First-principles data

r2SCAN+rVV10 gives Y-substituted wurtzite AlN (16.7% cation-site substitution) ((0001) film at 0% biaxial strain, one quasi-random Al40Y8N48 cell) a mean Bader charge of Al of 2.49 e, a mean Bader charge of Y of 1.97 e and a mean Bader charge of N of -2.40 e. r2SCAN+rVV10 predicts that layered hexagonal AlN (constrained planar) with 16.7% of the cations replaced by B in complete columns along the c axis (stress-free, Al40B8N48 cell) has a mean Bader charge of Al of 2.52 e, a mean Bader charge of B of 2.20 e and a mean Bader charge of N of -2.47 e. r2SCAN+rVV10 gives In-doped layered hexagonal AlN (8.33% of cation sites, layers held flat) (clamped to the wurtzite phase's (0001) plane at 0% biaxial strain, one quasi-random Al44In4N48 cell) a mean Bader charge of Al of 2.52 e, a mean Bader charge of In of 1.64 e and a mean Bader charge of N of -2.45 e. r2SCAN+rVV10 gives Sc-substituted wurtzite AlN (25% cation-site substitution) (stress-free, one quasi-random Al36Sc12N48 cell) a mean Bader charge of Al of 2.50 e, a mean Bader charge of Sc of 1.89 e and a mean Bader charge of N of -2.34 e. r2SCAN+rVV10 gives rock-salt Al0.67Sc0.33N doped with 4.17 at.% B (cation basis) (stress-free, one quasi-random Al30Sc16B2N48 cell) a mean Bader charge of Al of 2.52 e, a mean Bader charge of Sc of 1.89 e, a mean Bader charge of B of 2.24 e and a mean Bader charge of N of -2.30 e. r2SCAN+rVV10 predicts that Ca/Zr co-doped rocksalt AlN with 8.33% Ca and 8.33% Zr on the cation sites (stress-free, one quasi-random Al40Ca4Zr4N48 cell) has a mean Bader charge of Al of 2.53 e, a mean Bader charge of Zr of 2.36 e, a mean Bader charge of Ca of 1.38 e and a mean Bader charge of N of -2.42 e. r2SCAN+rVV10 gives wurtzite AlN with Ca on 16.7% of the cation sites and Zr on 16.7% of the cation sites ((0001) film at -1% biaxial strain, one quasi-random Al32Ca8Zr8N48 cell) a mean Bader charge of Al of 2.49 e, a mean Bader charge of Ca of 1.43 e, a mean Bader charge of Zr of 2.26 e and a mean Bader charge of N of -2.27 e. r2SCAN+rVV10 gives Ca/Zr co-doped rocksalt AlN with 16.7% Ca and 16.7% Zr on the cation sites (stress-free, one quasi-random Al32Ca8Zr8N48 cell) a mean Bader charge of Al of 2.50 e, a mean Bader charge of Zr of 2.35 e, a mean Bader charge of Ca of 1.41 e and a mean Bader charge of N of -2.29 e. r2SCAN+rVV10 gives antipolar orthorhombic (Pbca) ZrO2 with Al on 6.25% of the cation sites and compensating vacancies on 1.56% of the O sites (clamped to the polar phase's (111) plane at -3% biaxial strain, in its own lowest orientation, one quasi-random Zr30Al2O63 cell) a mean Bader charge of Al of 2.59 e, a mean Bader charge of Zr of 2.68 e and a mean Bader charge of O of -1.36 e. r2SCAN+rVV10 gives a rocksalt (RS) Al0.67Sc0.33N supercell with substitutional doping of 2.08 Be per 100 cations and 2.08 O per 100 anions (stress-free, one quasi-random Al31Sc16BeN47O cell) a mean Bader charge of Al of 2.52 e, a mean Bader charge of Sc of 1.90 e, a mean Bader charge of Be of 1.73 e, a mean Bader charge of N of -2.31 e and a mean Bader charge of O of -1.62 e. r2SCAN+rVV10 gives magnesium and tantalum co-doped AlN, hexagonal BN-like polymorph with planarity enforced, 16.7% and 8.33% of cation sites respectively (clamped to the wurtzite phase's (0001) plane at +1% biaxial strain, one quasi-random Al36Mg8Ta4N48 cell) a mean Bader charge of Al of 2.52 e, a mean Bader charge of Mg of 1.70 e, a mean Bader charge of Ta of 2.53 e and a mean Bader charge of N of -2.39 e. r2SCAN+rVV10 predicts that wurtzite AlN co-doped with Mg (8.33% of cation sites) and Zr (8.33% of cation sites) ((0001) film at -3% biaxial strain, one quasi-random Al40Mg4Zr4N48 cell) has a mean Bader charge of Al of 2.50 e, a mean Bader charge of Mg of 1.69 e, a mean Bader charge of Zr of 2.27 e and a mean Bader charge of N of -2.41 e.